PET-OMat-S (machine-learned potential) predicts that Ba2TlP2 in Cmc21 has a minimum optical phonon frequency ω_min at the Γ point (imaginary modes negative) of 38.37 cm-1.

PET-OMAD-S (machine-learned potential) gives GaVO4 in Pnc2 a minimum optical phonon frequency ω_min at the Γ point (imaginary modes negative) of 135.3 cm-1.

PET-OMAD-S (machine-learned potential) predicts that CdAl2B6 in P6/mmm has a minimum optical phonon frequency ω_min at the Γ point (imaginary modes negative) of 178.5 cm-1.

PET-OMat-S (machine-learned potential) gives TaMn2Ga in P4/mmm a minimum optical phonon frequency ω_min at the Γ point (imaginary modes negative) of 145.3 cm-1.